Calculated properties

Task: estimate the hybrid DFT (HSE06) result for the β-Si$_3$N$_4$(0001) surface (film 4.4 angstroms in thickness).
Answer: theoretical E$_{gap}$ 2.46 eV
Experiment gives bulk Si3N4 (amorphous) a band gap of 5.0 eV (298 K).

Q: What does EAM (force field) give for tetragonal PdCoFe$_2$ (space group P4/mmm)?
A: The minimum optical phonon frequency ω$_{min}$ at the Γ point (imaginary modes negative) is 127.3 cm⁻¹.

Task: estimate the rev-vdW-DF2 result for a 2D form of orthorhombic ordered Sn$_{0.5}$Ge$_{0.5}$Se (space group Pmc2$_1$) (2 monolayers).
Answer: cleavage energy E$_{cl}$ 0.52 J/m^2

Q: What does PBE+D3(BJ) give for a 2D form of monoclinic ordered W$_{0.5}$Mo$_{0.5}$Te$_2$ (space group Pm) (2 monolayers)?
A: The density of electronic states g(E) within roughly 0.2 eV on either side of the Fermi level is 0.226 states/eV per atom.

Q: What does DFT-PBEsol give for monoclinic SnGe$_2$CSi$_8$ (space group Cm) (remark: doubtful: it includes the strain energy of another functional's geometry)?
A: The alloy formation enthalpy from the P1 parent compounds SnGe$_3$Si$_8$ and SnC$_3$Si$_8$ is 96.43 meV atom⁻¹.

Q: What does SevenNet-0 (machine-learned potential) give for a P-for-S substitution (next to 3 W) in hexagonal WNbS$_4$ (space group P$\bar{6}$m2) (1/16 substitution) (remark: doubtful: it includes the strain energy of another functional's geometry)?
A: The substitution energy E$_{sub}$ is 0.82 eV.

Q: What does DFT-PBEsol give for a neutral In antisite on the Y site in rhombohedral AlIn$_2$YO$_6$ (space group R3) (40-atom supercell)?
A: The average displacement of first-nearest-neighbor atoms away from the defect site is -0.041 Å and the largest atomic shift in the host crystal is 0.096 Å.

Task: estimate the DFT (LDA) result for Co4Cu (space group Immm).
Answer: net magnetization 1.25 μB per atom

Task: estimate the DFT-PBE result for the AuCu3-type In$_3$Y(111) surface (space group Pm$\bar{3}$m) (film 10.5 angstroms in thickness) (remark: doubtful).
Answer: density of electronic states g(E) within roughly 0.2 eV on either side of the Fermi level 0.483 states/eV per atom

Q: What does PBEsol+D3 give for the (010) surface of MgCd3S4 (space group P21/m) (9.5 Å film)?
A: The theoretical E$_{gap}$ is 0.00 eV.

Task: estimate the HSE06@PBE result for the (110) surface of zinc-blende AlAs (space group F-43m) (6.0 Å film).
Answer: ionization potential 5.75 eV
When AlAs (F-43m) is measured, the ionisation energy is 6 eV.

Task: estimate the DFT-PBE result for the (100) surface of HfO2 (space group P42/nmc) (8.9 Å film).
Answer: theoretical E$_{gap}$ 3.22 eV
Measurements on HfO2 (phase not stated) find a band gap of 5.6 eV (approximate, gate dielectric).